Computed values

Task: estimate the DFT-r2SCAN result for a Si dangling bond (backed by three O) with added SH near the interface of SiO2 on Si(001) (3.1 Å into the amorphous SiO2 from interface 1) (remark: one site in one model; shallow levels aren't counted; a lower structure may be missing).
Answer: stable defect charge state q from VBM to CBM of Si 0.00 e